Cl substituting for Ni at the Σ5 (310)[001] symmetric tilt grain boundary in CsCl-type NiAl, 3.86 solute atoms per nm² by r²SCAN (remark: the solute changed the boundary's structure) -> smallest distance between an chlorine atom and any nickel atom 2.20 Å, smallest distance between an chlorine atom and any aluminum atom 2.54 Å, GB expansion along the plane normal, referenced to the clean GB 0.29 Å
Ni3Al (Pm-3m), chlorine interstitial, another low site, Cl next to 6 Ni, host Ni displaced off the lattice sites, 1.21 Å from the nearest ideal Ni site by r²SCAN (remark: run without spin, though r2SCAN would give the crystal moments) -> closest Cl-Ni contact 1.99 Å